* orthorhombic VMoSi (Ima2, #46): r2SCAN meta-GGA calculated density 7.025 g cm⁻³, mean nearest-neighbour distance 2.482 Å, unit-cell edge length a 4.889 Å, cell parameter along the b axis 5.819 Å, unit-cell parameter c 5.815 Å, mean distance d_avg of the 15 nearest atoms from the V site 2.867 Å
* Zr2CoAs4 (P-4m2): r2SCAN meta-GGA calculated density 7.151 g cm⁻³, mean nearest-neighbour distance 2.544 Å, unit-cell edge length a 3.851 Å, unit-cell parameter c 8.474 Å, mean distance d_avg of the 4 nearest atoms from the Co site 2.237 Å
* tetragonal NbCuAl (P4/nmm, #129): r2SCAN meta-GGA calculated density 6.623 g cm⁻³, mean nearest-neighbour distance 2.633 Å, unit-cell edge length a 3.287 Å, unit-cell parameter c 8.513 Å, mean distance d_avg of the 14 nearest atoms from the Nb site 2.947 Å
* cubic HfFeIrTl (F4̄3m, #216): r2SCAN meta-GGA calculated density 16.01 g cm⁻³, mean nearest-neighbour distance 2.770 Å, unit-cell edge length a 6.397 Å, mean distance d_avg of the 8 nearest atoms from the Tl site 2.770 Å
* monoclinic Zn₃AsBr₂Cl (Pm, #6): r2SCAN meta-GGA calculated density 4.069 g cm⁻³, mean nearest-neighbour distance 2.394 Å, unit-cell edge length a 6.650 Å, cell parameter along the b axis 4.096 Å, unit-cell parameter c 6.989 Å, conventional unit-cell parameter β 90.85 deg
* brannerite-type copper metavanadate (C2/m, #12): r2SCAN meta-GGA (remark: doubtful: the cells may differ in a second way, such as a distortion that only some of them made, so their differences needn't come from the stated change) calculated density 4.381 g cm⁻³, mean nearest-neighbour distance 1.727 Å, unit-cell edge length a 9.197 Å, unit-cell parameter c 6.508 Å, conventional unit-cell parameter β 109.0 deg
* Mn2W (C2/m): DFT (PBEsol) calculated density 13.00 g cm⁻³, mean nearest-neighbour distance 2.487 Å, unit-cell edge length a 9.438 Å, cell parameter along the b axis 2.968 Å, unit-cell parameter c 5.643 Å, conventional unit-cell parameter β 108.3 deg
* hexagonal MgMoN₂ (P6₃mc, #186): DFT (PBEsol) calculated density 5.755 g cm⁻³, mean nearest-neighbour distance 2.027 Å, unit-cell edge length a 2.922 Å, unit-cell parameter c 11.57 Å, mean distance d_avg of the 4 nearest atoms from the Mg site 2.082 Å
* Y2PtCuAl4 (Amm2): r2SCAN meta-GGA calculated density 6.104 g cm⁻³, mean nearest-neighbour distance 2.623 Å, unit-cell edge length a 6.830 Å, cell parameter along the b axis 4.224 Å, unit-cell parameter c 10.27 Å, mean distance d_avg of the 13 nearest atoms from the Y site 3.163 Å
* WNi2 (P6/mmm): r2SCAN meta-GGA calculated density 13.77 g cm⁻³, mean nearest-neighbour distance 2.411 Å, unit-cell edge length a 4.063 Å, unit-cell parameter c 2.540 Å, mean distance d_avg of the 14 nearest atoms from the W site 2.649 Å
* monoclinic Ag₂SrI₄ (C2/m, #12): r2SCAN meta-GGA calculated density 4.780 g cm⁻³, mean nearest-neighbour distance 2.892 Å, unit-cell edge length a 15.09 Å, cell parameter along the b axis 4.841 Å, unit-cell parameter c 7.906 Å, conventional unit-cell parameter β 102.6 deg
* triclinic Na₂YLiI₅Br (P1, #1): HSE06 hybrid DFT calculated density 3.753 g cm⁻³, mean nearest-neighbour distance 2.943 Å, unit-cell edge length a 7.564 Å, cell parameter along the b axis 7.583 Å, unit-cell parameter c 8.616 Å, mean distance d_avg of the 3 nearest atoms from the Li site 2.926 Å